Heusler LiAg2Sn (110)
functional: r2SCAN meta-GGA
workfunction: 4.18 eV

Ni2RhIr2 in Cmcm, (010) surface
functional: r2SCAN meta-GGA
workfunction: 5.13 eV